Computed values

compound & space group & case & theory & remark & result \\
\hline
Li$_{4}$NCl & R$\bar{3}$m, #166 & -1% biaxial strain in the (0001) plane & DFT-PBEsol & - & E$_{strain}$ 1.192 meV/atom; mean biaxial stress (tension positive) -1.221 GPa \\
Si$_{5}$Ge$_{3}$ & P$\bar{4}$3m, #215 & - & DFT-r2SCAN & doubtful: it includes the strain energy of another functional's geometry & heat of formation 0.02 eV atom⁻¹ \\